Simulation summary

monoclinic Al₇BN₈ (space group Cm, #8), hole carriers | PBEsol on HSE06 bands | energy of the highest-frequency phonon mode 119 meV
cubic Al₂Ba (space group Fd3̄m, #227) | r2SCAN meta-GGA | energy of the highest-frequency phonon mode 30 meV
tetragonal TaZrN (space group P4/nmm, #129) | PBEsol+SOC | energy of the highest-frequency phonon mode 73 meV
monoclinic Sc₆Te₂S (space group C2/m, #12) | PBEsol+SOC | energy of the highest-frequency phonon mode 48 meV
PdAu2Zn2 (space group R-3m) | r2SCAN meta-GGA | energy of the highest-frequency phonon mode 25 meV
orthorhombic NiYGe₂ (space group Cmcm, #63) | r2SCAN meta-GGA | energy of the highest-frequency phonon mode 36 meV
WZ indium phosphide, hole carriers | PBEsol on HSE06 bands+SOC | energy of the highest-frequency phonon mode 42 meV
hexagonal Pt₅Ba (space group P6/mmm, #191) | PBEsol+SOC | energy of the highest-frequency phonon mode 27 meV
B1 yttrium antimonide | r2SCAN meta-GGA | energy of the highest-frequency phonon mode 24 meV
orthorhombic Pt₂NiCa₂ (space group Immm, #71) | PBEsol+SOC | energy of the highest-frequency phonon mode 34 meV
orthorhombic niobium (space group Cccm, #66) | r2SCAN meta-GGA | energy of the highest-frequency phonon mode 30 meV
tetragonal W₇Ta (space group P4/mmm, #123) | r2SCAN meta-GGA | energy of the highest-frequency phonon mode 28 meV